First-principles data

crystal  method  remark  TS enthalpy at 298 K relative to separated reactants (singlet pathway, step 1 of 2) [kJ mol⁻¹]
vapor-phase conversion of BBr3 and AlCl3 into BBr2Cl and AlBrCl2 by exchange of ligands  CCSD(T)//ωB97X-D3(BJ)  not checked against measurements; its basis overbinds saddles with such heavy atoms, so the barrier is probably too low  -20.5